First-principles data

[DFT-r2SCAN] In-site Sn with added H close to the a-HfO₂/a-In₃GaZn₂O₈ interface, a-In₃GaZn₂O₈ side of interface 1, d = 3.1 Å (remark: one site in one model; not checked against measurements): binding energy (positive if bound) relative to a free H atom (Fermi level at the VBM of amorphous In3GaZn2O8) = 3.94 eV, binding energy (positive if bound) relative to a free H atom (Fermi level at mid-gap of amorphous In3GaZn2O8) = 3.35 eV, binding energy (positive if bound) relative to a free H atom (Fermi level at the CBM of amorphous In3GaZn2O8) = 2.76 eV
[DFT-r2SCAN] V_O with added H near the a-Al₂O₃/a-InGaZn₄O₇ interface, a-InGaZn₄O₇ side of interface 1, d = 6.4 Å (remark: one site in one model; a lower structure may be missing; the passivant doesn't stay bonded at the defect; includes a wider rearrangement of the stack; not checked against measurements): binding energy (positive if bound) relative to a free H atom (charge +2 before and after) = 2.99 eV, binding energy (positive if bound) relative to a free H atom (Fermi level at the VBM of amorphous InGaZn4O7) = 4.37 eV, binding energy (positive if bound) relative to a free H atom (Fermi level at mid-gap of amorphous InGaZn4O7) = 3.71 eV
[HISS] V_O with added H near the a-Al₂O₃/a-InGa₃Zn₂O₈ interface, a-InGa₃Zn₂O₈ side of interface 1, d = 4.9 Å (remark: one site in one model; a lower structure may be missing; the passivant doesn't stay bonded at the defect; not checked against measurements): binding energy (positive if bound) relative to a free H atom (charge +2 before and after) = 2.53 eV
[HISS] an O vacancy with added H near the interface of amorphous HfO2 on amorphous InGaZn4O7, 0.2 Å into the amorphous HfO2 from interface 1 (remark: one site in one model; includes a wider rearrangement of the stack; not checked against measurements): binding energy (positive if bound) relative to a free H atom (charge +1 before and after) = 3.66 eV